monoclinic TiSiN2O in Cm, no. 8; DFT-HSE06; computed energy gap: 3.40 eV